Calculated properties

GeSi$_2$N$_4$ [No. 11], -1% isotropic strain within the (001) plane / HSE06@PBE / calculated bandgap energy 5.1 eV
LiSr$_2$Ge$_3$ [No. 58], uniaxial ε_[010] = -3%, ε$_⊥$ = 0 / PBEsol / calculated bandgap energy 0.0 eV
RbLuSe2 [R-3m], +6.75% shear strain between [11-20] and [1-100] / HSE06@PBE / calculated bandgap energy 2.7 eV
FeZnSSe [No. 8], (001) in-plane biaxial strain of +2.4%, no out-of-plane cell relaxation / PBE / calculated bandgap energy 0.0 eV
wurtzite SiGe / GW (G₀W₀@LDA) / calculated bandgap energy 0.8 eV [experiment: Si0.5Ge0.5 (alloy, amorphous): optical gap = 1.45 eV (film, hydrogenated a-Si,Ge:H, about 50 at.% Ge, glow discharge, Tauc plot)]
Ba3MgSn4O12 [Pmm2] / PBEsol (remark: doubtful) / calculated bandgap energy 1.2 eV
cubic LaAlO$_3$, -3% isotropic strain within the (110) plane / HSE06@PBE / calculated bandgap energy 4.9 eV [experiment: unstrained LaAlO3 (phase not stated): band gap = 5.8 eV]
ScGaAl$_2$N$_4$ [No. 156], (0001) in-plane biaxial strain of +1.5%, no out-of-plane cell relaxation / GLLB-SC / calculated bandgap energy 4.9 eV